Calculated properties

orthorhombic N3 P1 Zn2 (Cmc21) by r²SCAN -> r2SCAN electronic dielectric constant 5.03